Simulation summary

Formula  Symmetry  Functional  Result
Ag6LaCa5  Cmmm, #65  r2SCAN meta-GGA  Im ε_inter at ħω = 3 eV 4.1; Im ε_inter at ħω = 5 eV 3.5
Mg2GaSn  P4/mmm  r2SCAN meta-GGA  Im ε_inter at ħω = 3 eV 15; Im ε_inter at ħω = 5 eV 2.2
Ag5RhSc6  Cmmm, #65  r2SCAN meta-GGA  Im ε_inter at ħω = 0.5 eV 60; Im ε_inter at ħω = 0.75 eV 21; Im ε_inter at ħω = 1 eV 12; Im ε_inter at ħω = 1.25 eV 8.6; Im ε_inter at ħω = 1.5 eV 8.6; Im ε_inter at ħω = 2 eV 6.5
Mg2GaAl2  Cmmm  r2SCAN meta-GGA  Im ε_inter at ħω = 3 eV 8.7; Im ε_inter at ħω = 5 eV 1.6